According to B3LYP, CuAu-I ordered InGaAs2 [P-4m2] (remark: doubtful: the run may have ended in a false, metastable or unconverged electronic or spin state) has a computed VBM–CBM gap of 0.35 eV. In experiments on Ga0.5In0.5As (alloy, F-43m), the band gap is 0.81 eV.
At the r²SCAN+D3(BJ) level, rhombohedral ScBN2 [R3] shows a reciprocal of the direction-averaged inverse hole effective mass of 2.214 mₑ.
According to PBE, orthorhombic NaLi3H4 (sodium lithium hydride) [Pmmm] ((100) biaxial strain, ε = -1.5%) has a softest optical mode frequency at q = 0 (negative if unstable) of 148.7 cm⁻¹, a mean clamped-ion dielectric constant of 3.850 and an orientationally averaged refractive index in the long-wavelength limit of 1.962.
According to PBE+D3(BJ), a 2D sheet of GaN (gallium nitride) has a VBM depth below vacuum of 5.32 eV.